[r2SCAN] Sc2Cu2Ga in P4/mbm: shear modulus μ = 43.6 GPa, Young's modulus E = 114 GPa, Poisson ratio = 0.31, crystallographic density D_x = 5.68 g/cm^3, bulk modulus B = 97.9 GPa, universal anisotropy index A^U = 0.86
[r2SCAN] LaTiOSe2 in C2/m: shear modulus μ = 48.1 GPa, Young's modulus E = 123 GPa, Poisson ratio = 0.28, crystallographic density D_x = 6.04 g/cm^3, bulk modulus B = 92.8 GPa, universal anisotropy index A^U = 0.26
[r2SCAN+U] NiMn2SnO6 in P1: shear modulus μ = 74.0 GPa, Young's modulus E = 195 GPa, Poisson ratio = 0.32, crystallographic density D_x = 5.93 g/cm^3, bulk modulus B = 178 GPa, universal anisotropy index A^U = 0.25
[r2SCAN] HfCuAl in Imma: shear modulus μ = 85.0 GPa, Young's modulus E = 211 GPa, Poisson ratio = 0.24, crystallographic density D_x = 9.43 g/cm^3, bulk modulus B = 136 GPa, universal anisotropy index A^U = 0.02
[r2SCAN] CaIr2Ge2 in I4/mmm: shear modulus μ = 75.1 GPa, Young's modulus E = 189 GPa, Poisson ratio = 0.26, crystallographic density D_x = 10.6 g/cm^3, bulk modulus B = 130 GPa, universal anisotropy index A^U = 0.22
[r2SCAN] La2Ru2Zn3 in C2/m: shear modulus μ = 28.9 GPa, Young's modulus E = 78.1 GPa, Poisson ratio = 0.35, crystallographic density D_x = 7.98 g/cm^3, bulk modulus B = 86.2 GPa, universal anisotropy index A^U = 3.9
[r2SCAN+rVV10] Ba2GaGeN in P2_1/m: shear modulus μ = 25.9 GPa, Young's modulus E = 65.5 GPa, Poisson ratio = 0.26, crystallographic density D_x = 5.39 g/cm^3, bulk modulus B = 45.3 GPa, universal anisotropy index A^U = 0.47
[r2SCAN] La3Ga4Si2 in C2/m: shear modulus μ = 63.0 GPa, Young's modulus E = 150 GPa, Poisson ratio = 0.19, crystallographic density D_x = 6.06 g/cm^3, bulk modulus B = 79.5 GPa, universal anisotropy index A^U = 0.20
[r2SCAN+U] CoV3(PO4)6 in P1: shear modulus μ = 41.8 GPa, Young's modulus E = 102 GPa, Poisson ratio = 0.22, crystallographic density D_x = 3.04 g/cm^3, bulk modulus B = 61.7 GPa, universal anisotropy index A^U = 0.71
[r2SCAN] Mg2PdSi2 in P4/mbm: shear modulus μ = 27.4 GPa, Young's modulus E = 75.3 GPa, Poisson ratio = 0.37, crystallographic density D_x = 4.19 g/cm^3, bulk modulus B = 96.8 GPa, universal anisotropy index A^U = 7.3
[r2SCAN] ZrNiSi3 in Cmmm: shear modulus μ = 100 GPa, Young's modulus E = 248 GPa, Poisson ratio = 0.24, crystallographic density D_x = 5.20 g/cm^3, bulk modulus B = 154 GPa, universal anisotropy index A^U = 0.15
[r2SCAN] Ti2MoRh in P4/mmm: shear modulus μ = 81.8 GPa, Young's modulus E = 216 GPa, Poisson ratio = 0.32, crystallographic density D_x = 8.13 g/cm^3, bulk modulus B = 198 GPa, universal anisotropy index A^U = 0.42